DFT results

Ga2Al3As4Sb (R3m, rhombohedral) was studied in PBEsol, where its elastic stiffness constant C33 equals 133.2 GPa, its elastic stiffness constant C44 equals 32.57 GPa, its Poisson's ratio νH in the Hill approximation equals 0.260, its empirically predicted hardness HV equals 5.661 GPa, its polycrystalline P-wave velocity equals 5.101 km s⁻¹ and its isotropic aggregate VS equals 2.904 km s⁻¹.
Ti2NbIr (P42/mmc) was studied in PBEsol, where its elastic stiffness constant C33 equals 353.9 GPa, its elastic stiffness constant C44 equals 57.85 GPa, its Poisson's ratio νH in the Hill approximation equals 0.351, its polycrystalline P-wave velocity equals 5.373 km s⁻¹, its isotropic aggregate VS equals 2.572 km s⁻¹ and its θD from elastic constants equals 343.7 K.
Within PBEsol, scandium hafnium tin nitride (Sc3HfSn2N2) (P3m1, trigonal) is found to have an elastic stiffness constant C33 of 239.0 GPa, an elastic stiffness constant C44 of 81.84 GPa, a Poisson's ratio νH in the Hill approximation of 0.232, a polycrystalline P-wave velocity of 5.707 km s⁻¹, an isotropic aggregate VS of 3.370 km s⁻¹ and a θD from elastic constants of 437.1 K.
silver bismuth telluride (Ag3BiTe4) (I4/mmm, tetragonal) was studied in PBEsol, where its elastic stiffness constant C33 equals 134.3 GPa, its elastic stiffness constant C44 equals 12.69 GPa, its Poisson's ratio νH in the Hill approximation equals 0.359, its polycrystalline P-wave velocity equals 3.322 km s⁻¹, its isotropic aggregate VS equals 1.557 km s⁻¹ and its θD from elastic constants equals 176.0 K.
Ga3BN2P2 (P-4m2) was studied in HSE06, where its elastic stiffness constant C33 equals 242.7 GPa, its elastic stiffness constant C44 equals 129.0 GPa, its Poisson's ratio νH in the Hill approximation equals 0.229, its empirically predicted hardness HV equals 15.21 GPa, its polycrystalline P-wave velocity equals 7.728 km s⁻¹ and its isotropic aggregate VS equals 4.581 km s⁻¹.
Within rVV10, ZrWSeTe3 (P3m1, trigonal) is found to have an elastic stiffness constant C33 of 45.07 GPa, an elastic stiffness constant C44 of 8.72 GPa and a Poisson's ratio νH in the Hill approximation of 0.296.
Within rVV10, NbTaS3Te (P3m1) is found to have an elastic stiffness constant C33 of 58.36 GPa, an elastic stiffness constant C44 of 3.39 GPa and a Poisson's ratio νH in the Hill approximation of 0.335.
Within PBEsol, Sc3Pt2 intermetallic (P-3m1, trigonal) is found to have an elastic stiffness constant C33 of 178.8 GPa, an elastic stiffness constant C44 of 56.43 GPa, a Poisson's ratio νH in the Hill approximation of 0.323, a polycrystalline P-wave velocity of 4.545 km s⁻¹, an isotropic aggregate VS of 2.322 km s⁻¹ and a θD from elastic constants of 286.1 K.
HfZnNiAl (P63mc) was studied in PBEsol, where its elastic stiffness constant C33 equals 260.6 GPa, its elastic stiffness constant C44 equals 76.16 GPa, its Poisson's ratio νH in the Hill approximation equals 0.274, its polycrystalline P-wave velocity equals 5.171 km s⁻¹, its isotropic aggregate VS equals 2.885 km s⁻¹ and its θD from elastic constants equals 388.3 K.
NiPd2In3 (P-3m1) was studied in HSE12s, where its elastic stiffness constant C33 equals 220.5 GPa, its elastic stiffness constant C44 equals 28.89 GPa, its Poisson's ratio νH in the Hill approximation equals 0.373, its polycrystalline P-wave velocity equals 4.189 km s⁻¹, its isotropic aggregate VS equals 1.882 km s⁻¹ and its θD from elastic constants equals 247.4 K.
MgGa2S4 (P-42m) was studied in SOGGA, where its elastic stiffness constant C33 equals 60.74 GPa, its elastic stiffness constant C44 equals 25.15 GPa, its Poisson's ratio νH in the Hill approximation equals 0.298, its polycrystalline P-wave velocity equals 4.899 km s⁻¹, its isotropic aggregate VS equals 2.630 km s⁻¹ and its θD from elastic constants equals 315.4 K.
niobium phosphide (Nb2P3) (P-6m2, hexagonal) was studied in PBEsol, where its elastic stiffness constant C33 equals 432.0 GPa, its elastic stiffness constant C44 equals 102.3 GPa, its ħω_p (directional average) equals 3.064 eV, its intraband plasma frequency ωp (E ∥ ab) equals 3.015 eV, its unscreened plasma frequency along c equals 3.160 eV and its ρ0λ averaged over transport directions equals 22.23 10⁻¹⁶ Ω m².
Within PBEsol, Cd2GeTe4 (I-4, tetragonal) is found to have an elastic stiffness constant C33 of 38.40 GPa, an elastic stiffness constant C44 of 18.85 GPa, a Poisson's ratio νH in the Hill approximation of 0.283, a polycrystalline P-wave velocity of 2.943 km s⁻¹, an isotropic aggregate VS of 1.619 km s⁻¹ and a θD from elastic constants of 169.3 K.
Zr3Au2In (P4/mmm) was studied in HSE06, where its elastic stiffness constant C33 equals 186.2 GPa, its elastic stiffness constant C44 equals 75.48 GPa, its Poisson's ratio νH in the Hill approximation equals 0.363, its polycrystalline P-wave velocity equals 4.013 km s⁻¹, its isotropic aggregate VS equals 1.860 km s⁻¹ and its θD from elastic constants equals 228.6 K.
SrLi2PtPb intermetallic (I4mm, tetragonal) was studied in PBEsol, where its elastic stiffness constant C33 equals 54.07 GPa, its elastic stiffness constant C44 equals 25.00 GPa, its Poisson's ratio νH in the Hill approximation equals 0.280, its polycrystalline P-wave velocity equals 2.936 km s⁻¹, its isotropic aggregate VS equals 1.623 km s⁻¹ and its θD from elastic constants equals 190.8 K.
barium ruthenium tin oxide (Ba2RuSnO6) (P4/mmm, tetragonal) was studied in HSE06 (remark: doubtful), where its elastic stiffness constant C33 equals 285.3 GPa, its elastic stiffness constant C44 equals 95.34 GPa, its maximum spin magnetic moment on a single atom equals 1.255 Bohr magnetons, its Poisson's ratio νH in the Hill approximation equals 0.278, its polycrystalline P-wave velocity equals 6.328 km s⁻¹ and its isotropic aggregate VS equals 3.509 km s⁻¹.